{"formula": "the reaction Rh(C2H4)2(acac)* → Rh(C2H4)2* + acac* on Rh(111) precovered with 7.6 CO per nm²", "case": "1.57 nm² cell, acac: acetylacetonate", "xc": "harmonic transition-state theory on r2SCAN+rVV10//rev-vdW-DF2", "remark": "the same calculation in rev-vdW-DF2 missed its lab check on clean surfaces' barriers; the barrier may be far too high, as the path may not begin at the reactant's lowest pose; DFT didn't follow the whole path; the slab's lower magnetic state isn't used; may be too fast, as any rise to the separated fragments isn't counted", "log10(k1/s⁻¹), forward step, T = 200 °C": 1.4, "log10(k1/s⁻¹), forward step, T = 300 °C": 3.7, "log10(k1/s⁻¹), forward step, T = 400 °C": 5.3, "log10(reaction probability per collision from the gas) at 300 °C, site blocking by the layer ignored": 0.0}